Formula; Space group; Case; Functional; Result
Y2OS2; P21/c; substitutional fluorine on the sulfur site, crystallographic site 4e, x/a = 0.18, y/b = 0.63, z/c = 0.58; r2SCAN with HSE06 band edges; "ε(0/+1) − Ev 3.48 eV; Ec − ε(0/+1) 0.10 eV"
Ru3Al2Si3; P-1; aluminum interstitial; DD-RSH-CAM; "ε(+1/+3) − Ev 0.16 eV; Ec − ε(+1/+3) 0.26 eV"
ZnTi(BO3)2; P21/c; substitutional nitrogen on the oxygen site, crystallographic site 4e, x/a = 0.48, y/b = 0.54, z/c = 0.76; r2SCAN with HSE06 band edges; "ε(0/+1) − Ev 1.29 eV; Ec − ε(0/+1) 3.10 eV; ε(−1/0) − Ev 2.06 eV; Ec − ε(−1/0) 2.32 eV"
Ge7Si9; Pm; Ga on Ge's site, site 1a at 0.63 0 0.63; r2SCAN with HSE06 band edges; "ε(−1/0) − Ev 0.02 eV; Ec − ε(−1/0) 0.97 eV"